Simulation summary

The (10-1) face of ordered In0.25Al0.75N (Cm, no. 8) was studied in r2SCAN, where its surface energy σ equals 1.94 J m-2. Within r2SCAN, the (10-10) face of Mn12Ge5 (manganese germanide) (R32, no. 155) is found to have a surface energy σ of 1.25 J m-2. Within r2SCAN, the (111) face of LaZrTa3O11 (lanthanum zirconium tantalum oxide) (C2, no. 5) is found to have a surface energy σ of 1.24 J m-2. Within r2SCAN, the (10-12) face of NiAs-type CrSe (P63/mmc, no. 194) is found to have a surface energy σ of 0.57 J m-2. The (111) surface of Fe2Pt (Fd-3m) was studied in r2SCAN, where its surface energy σ equals 2.17 J m-2. The (11-22) face of Zr-Ni-Ga compound ZrNiGa (P-62c, no. 190) (spin-unpolarized) was studied in r2SCAN, where its surface energy σ equals 1.88 J m-2. Within r2SCAN, the (01-11) face of Th-Mn-Co compound Th2Mn2Co15 (R-3m, no. 166) is found to have a surface energy σ of 2.18 J m-2. The (230) face of ordered MgTe0.25Se0.75 (Pmn21, no. 31) was studied in r²SCAN+rVV10, where its surface energy σ equals 0.55 J m-2. The (001) surface of Mn2Fe5Al (P4/mmm) was studied in r2SCAN, where its surface energy σ equals 2.32 J m-2. Within r2SCAN, the (22-1) face of Mn-Fe-Al compound MnFe3Al (P21/c, no. 14) is found to have a surface energy σ of 2.09 J m-2. The (110) face of ordered MgSe0.2S0.8 (I4/mmm, no. 139) was studied in r2SCAN, where its surface energy σ equals 0.44 J m-2. Within r2SCAN, the (110) face of Fe-Co compound FeCo3 (Pm-3m, no. 221) is found to have a surface energy σ of 2.70 J m-2. The (101) surface of Au2GaAlS4 (I-4) was studied in r2SCAN (remark: perhaps lowered by a distortion), where its surface energy σ equals 0.17 J m-2. The (331) surface of NaCaP (F-43m) was studied in r2SCAN (remark: may be polar), where its surface energy σ equals 0.64 J m-2. Within r2SCAN, the (21-31) surface of Au5Tl (P6/mmm) is found to have a surface energy σ of 0.72 J m-2. The (100) face of HgCd2SeS2 (Cmc21, no. 36) was studied in r²SCAN+rVV10, where its surface energy σ equals 0.39 J m-2.